{"compound": "trigonal Al6InScN8", "space_group": "P3m1", "system": "neutral vacant N site (VN) (site 4 of 8), supercell size: 48 atoms, reference: pure elements", "method": "GGA-PBEsol", "formation energy [eV]": 5.59}
{"compound": "cubic Cr4CoCuS8", "space_group": "F-43m", "system": "neutral native Cu interstitial (Cu_i), supercell size: 28 atoms, reference: pure elements", "method": "HSE", "remark": "doubtful: it includes the strain energy of another functional's geometry", "formation energy [eV]": 0.11}